Simulation summary

compound & symmetry & method & heat of formation [eV per atom] \\
\hline
CdMgZn2Se4 & P-42m & DFT-PBE & -0.8 \\